DFT results

At the G0W0 with spin-orbit coupling level, orthorhombic Pb1 S3 Zr1 (space group Pnma, orthorhombic) shows a theoretical bandgap energy of 2.26 eV.
According to r²SCAN+rVV10, orthorhombic Ba2 Be1 O5 Sr2 (space group Pmc2_1, orthorhombic) has a formation energy from the elements of -2.95 eV per atom.
According to DFT (r2SCAN), the (100) surface plane of orthorhombic Pd2 Se1 (space group Pnma, orthorhombic) has a specific surface energy of 0.55 J/m2.
According to r²SCAN+DMFT at 600 K, paramagnetic, tetragonal Cu2 O4 Sn1 (space group I4_1/amd, tetragonal) (double counting: following, bands: r2scan, kelvin: 600) has a maximum persistent local magnetic moment along one axis in the paramagnetic state (DMFT) of 0.86 Bohr magnetons and a largest DMFT instantaneous local moment m_inst along the spin quantisation axis of 0.94 Bohr magnetons.
At the r²SCAN+rVV10 level, the (331) surface plane of rock-salt PbPo shows a specific surface energy of 0.45 J/m2.
According to DFT-PBEsol, hexagonal Co3 Sc2 Si1 (space group P6_3/mmc, hexagonal) has a theoretical bandgap energy of 0.00 eV.
According to DFT (r2SCAN), the (0001) surface plane of trigonal F1 Li2 N2 Nb1 (space group P-3m1, trigonal) has a specific surface energy of 0.79 J/m2.
At the hybrid DFT (HSE06) level, monoclinic Cs2 I5 K1 Li2 (space group C2/m, monoclinic) shows a theoretical minimum direct band gap of 4.81 eV.
At the hybrid DFT (HSE06) level, tetragonal As2 Ba2 Mn2 Te3 Zn2 (space group I-4m2, tetragonal) shows a theoretical bandgap energy of 1.36 eV.
According to DFT (r2SCAN), orthorhombic Fe1 Mn2 Tc1 (space group Pmmm, orthorhombic) has a shear elastic modulus of 57 GPa and an elastic modulus (E) of 149 GPa.
At the DFT (r2SCAN) level, tetragonal Ba1 O24 Sr7 Tc4 Ti4 (space group P4/mmm, tetragonal) shows a volume of 12.3 Å3/atom.
At the r²SCAN+rVV10 level, monoclinic F8 Te1 Ti1 (space group P2_1/c, monoclinic) shows a net magnetic moment μ of 0.00 Bohr magnetons per atom.
According to DFT (r2SCAN), cubic F6 Pd1 Ti1 (space group Fm-3m, cubic) has a theoretical density of 3.42 g/cm^3, an energy above the convex hull of competing phases of 18 meV atom⁻¹ and an atomization energy per atom of 4.57 eV per atom.
According to r²SCAN+rVV10, tetragonal Bi2 Sb1 Te5 (space group P4/mmm, tetragonal) has a formation energy from the elements of -0.02 eV per atom.
At the DFT (r2SCAN) level, rhombohedral Mo1 O6 Sc1 Sr3 (space group R-3c, rhombohedral) shows a bulk modulus B_0 of 114 GPa.
According to DFT (r2SCAN), rhombohedral Ba1 O3 V1 (space group R-3m, rhombohedral) has a formation energy from the elements of -2.98 eV per atom.
At the DFT (r2SCAN) level, orthorhombic O4 Si1 V2 (space group Imma, orthorhombic) shows a largest site-resolved magnetic moment of 2.11 Bohr magnetons, a volume magnetization μ_0M of 0.00 T and a ferromagnetic stabilization energy relative to the lowest competing magnetic order of -350 meV per magnetic atom.
According to DFT (r2SCAN), Ti4C (space group R-3m) has a net magnetic moment μ of 0.00 Bohr magnetons per atom.
According to DFT (r2SCAN), Ca3WInAs5 (space group Cm) has a theoretical density of 5.25 g/cm^3, an energy above the convex hull of competing phases of 115 meV atom⁻¹, an atomization energy per atom of 3.86 eV per atom and an electronic DOS g(E_F) of 0.13 per eV per atom.
According to r²SCAN+U, monoclinic Ba1 F6 Mg1 V1 (space group C2, monoclinic) has a volume of 15.3 Å3/atom.
At the DFT (r2SCAN) level, Mn2FeGa7N10 (space group P-4m2) (remark: the magnetic order is undecided) shows a largest site-resolved magnetic moment of 3.19 Bohr magnetons, a volume magnetization μ_0M of 0.16 T and an absolute spin polarisation at the Fermi level of 100 %.
According to DFT (r2SCAN), the (013) surface plane of orthorhombic Ni2 Si1 (space group Pnma, orthorhombic) (without spin polarization) has a workfunction of 5.10 eV. Experiment gives Ni2 Si1 (Pnma) a work function of 4.94 eV.
At the DFT (r2SCAN) level, the (111) surface plane of orthorhombic Ba1 Lu2 S4 (space group Pnma, orthorhombic) shows a specific surface energy of 0.85 J/m2.
According to r²SCAN+rVV10, tetragonal Bi2 O3 (space group P4_12_12, tetragonal) has a theoretical density of 9.49 g/cm^3 and an atomization energy per atom of 4.05 eV per atom. In the lab, Bi2 O3 (P21/c) shows a cohesive energy of 1735.6 kJ/mol (298.15 K, enthalpy of atomisation at 298 K). In the lab, Bi2 O3 (α (bismite), P21/c) shows a density of 9.371 g/cm³ (298 K, X-ray density).